At the DFT-HSE06 level, a neutral In vacancy (site 5 of 5) in ScIn5N6 (P3m1) (36-atom cell, from the pure elements) (remark: doubtful: it includes the strain energy of another functional's geometry) shows a formation enthalpy of 6.71 eV.